First-principles data

We ran harmonic transition-state theory on rev-vdW-DF2 on CHCHCHCHCCC(ads) → CCHCHCHCCC(ads) + H(ads) on the Mo(110) surface (remark: this method missed its lab check on barriers) and found that its log10 of the forward rate constant in s⁻¹ at 200 °C is 9.8, its log10 of the forward rate constant in s⁻¹ at 300 °C is 10.4, its log10 of the forward rate constant in s⁻¹ at 400 °C is 10.9 and its log10 of the reverse reaction rate per site in s⁻¹ at unit coverages and 300 °C is 5.7.

We ran harmonic transition-state theory on RPBE//rev-vdW-DF2 on the reaction Rh(CH2CHCH2)* → Rh* + CH2CHCH2* on Rh(111) and found that its log10 of the forward rate constant in s⁻¹ at 200 °C is 3.8, its log10 of the forward rate constant in s⁻¹ at 300 °C is 5.2, its log10 of the forward rate constant in s⁻¹ at 400 °C is 6.2 and its log10 of the reverse reaction rate per site in s⁻¹ at unit coverages and 300 °C is 10.3.

We ran harmonic transition-state theory on RPBE//rev-vdW-DF2 on dissociation of adsorbed cyclo[CCCH2CHCHCCHCH] into cyclo[CCCH2CHCCCHCH]* and H* on Al/Ir-terminated IrAl(110) and found that its log10 of the forward rate constant in s⁻¹ at 200 °C is 2.8, its log10 of the forward rate constant in s⁻¹ at 300 °C is 4.7, its log10 of the forward rate constant in s⁻¹ at 400 °C is 6.0 and its log10 of the reverse reaction rate per site in s⁻¹ at unit coverages and 300 °C is 1.9.

We ran harmonic transition-state theory on RPBE//rev-vdW-DF2 on PH3(ads) → PH2(ads) + H(ads) on the Ru(0001) surface (remark: the saddle is mainly another motion than the bond's breaking) and found that its log10 of the forward rate constant in s⁻¹ at 200 °C is 10.8, its log10 of the forward rate constant in s⁻¹ at 300 °C is 11.0, its log10 of the forward rate constant in s⁻¹ at 400 °C is 11.1, its log10 of the reverse reaction rate per site in s⁻¹ at unit coverages and 300 °C is 2.3 and its log10 of the reaction probability per gas-surface collision at 300 °C is 0.0.

When breakdown of Ir(CH2CHCH2)(CO)2 already adsorbed on iridium (211) into Ir(CO)2* and CH2CHCH2* is calculated with harmonic transition-state theory on rev-vdW-DF2 (remark: this method missed its lab check on barriers), the log10 of the forward rate constant in s⁻¹ at 200 °C is 9.5, the log10 of the forward rate constant in s⁻¹ at 300 °C is 10.2, the log10 of the forward rate constant in s⁻¹ at 400 °C is 10.6 and the log10 of the reverse reaction rate per site in s⁻¹ at unit coverages and 300 °C is 3.4.

We ran harmonic transition-state theory on r²SCAN+rVV10//rev-vdW-DF2 on the reaction of adsorbed Ta(CH3CH(CH2)CH3)(CH3)3Cl with adsorbed H to give adsorbed Ta(CH3)3Cl and CH3CH(CH3)CH3 on Al-terminated Al3Ta(110) (remark: the same calculation in rev-vdW-DF2 missed its lab check on barriers; a lower minimum lies just before the saddle) and found that its common logarithm of the rate constant of the forward reaction in s⁻¹ per site, at 200 °C and unit coverages is 6.1, its common logarithm of the rate constant of the forward reaction in s⁻¹ per site, at 300 °C and unit coverages is 7.4 and its common logarithm of the rate constant of the forward reaction in s⁻¹ per site, at 400 °C and unit coverages is 8.2.

When the reaction SiCl2F2* → SiCl2F* + F* on Si-terminated MnP-type RhSi(011) (axes b < a < c) is calculated with harmonic transition-state theory on r²SCAN+rVV10//rev-vdW-DF2 (remark: the same calculation in rev-vdW-DF2 missed its lab check on barriers; further bonds break past the saddle), the log10 of the forward rate constant in s⁻¹ at 200 °C is 3.3, the log10 of the forward rate constant in s⁻¹ at 300 °C is 4.8, the log10 of the forward rate constant in s⁻¹ at 400 °C is 5.9, the log10 of the reverse reaction rate per site in s⁻¹ at unit coverages and 300 °C is -4.9 and the log10 of the reaction probability per gas-surface collision at 300 °C is -7.6.

When the reaction cyclo[CH(SiH)CHCHCHCH]* → (Cp)* + SiH* on Ni/Si-terminated NiSi(010) (axes b < a < c) is calculated with harmonic transition-state theory on r²SCAN+rVV10//rev-vdW-DF2 (remark: the same calculation in rev-vdW-DF2 missed its lab check on barriers), the log10 of the forward rate constant in s⁻¹ at 200 °C is 5.4, the log10 of the forward rate constant in s⁻¹ at 300 °C is 6.9, the log10 of the forward rate constant in s⁻¹ at 400 °C is 7.9 and the log10 of the reverse reaction rate per site in s⁻¹ at unit coverages and 300 °C is 4.4.

We ran harmonic transition-state theory on rev-vdW-DF2 on the W(CH3)2* + H* → W(CH3)* + CH4* step on the (110) surface of W (remark: this method missed its lab check on barriers) and found that its common logarithm of the rate constant of the forward reaction in s⁻¹ per site, at 200 °C and unit coverages is -6.2, its common logarithm of the rate constant of the forward reaction in s⁻¹ per site, at 300 °C and unit coverages is -2.3, its common logarithm of the rate constant of the forward reaction in s⁻¹ per site, at 400 °C and unit coverages is 0.4 and its log10 of the reverse reaction rate per site in s⁻¹ at unit coverages and 300 °C is 3.7.

When the loss of one Cl ligand (Al(Me-amd)Cl2* → Al(Me-amd)Cl* + Cl*) on the Al/Ni-terminated NiAl(110) slab (Me-amd: N,N'-dimethylacetamidinate) is calculated with harmonic transition-state theory on RPBE//rev-vdW-DF2 (remark: the saddle has no imaginary mode on a rigid slab; close to its periodic image, so may depend on the cell's size; DFT didn't follow the whole path; the reactant is unbound in this method, so this means little), the log10 of the forward rate constant in s⁻¹ at 200 °C is 11.7, the log10 of the forward rate constant in s⁻¹ at 300 °C is 12.1 and the log10 of the forward rate constant in s⁻¹ at 400 °C is 12.5.

We ran harmonic transition-state theory on RPBE//rev-vdW-DF2 on the reaction Mo(N(CH3)2)3(NH)* → Mo(N(CH3)2)3N* + H* on Mo/N-terminated β-Mo2N(001) and found that its log10 of the forward rate constant in s⁻¹ at 200 °C is 5.7, its log10 of the forward rate constant in s⁻¹ at 300 °C is 7.1, its log10 of the forward rate constant in s⁻¹ at 400 °C is 8.1 and its log10 of the reverse reaction rate per site in s⁻¹ at unit coverages and 300 °C is 2.9.

When the reaction TiBr4* → TiBr3* + Br* on Si-terminated C54-TiSi2(111) precovered with 17.6 Ti per nm² (1.36 nm² cell) is calculated with harmonic transition-state theory on rev-vdW-DF2 (remark: this method missed its lab check on clean surfaces' barriers; the program warned about an electronic state; it may split as it lands; may be too fast, as any rise to the separated fragments isn't counted), the log10 of the forward rate constant in s⁻¹ at 200 °C is 11.2, the log10 of the forward rate constant in s⁻¹ at 300 °C is 11.5 and the log10 of the forward rate constant in s⁻¹ at 400 °C is 11.6.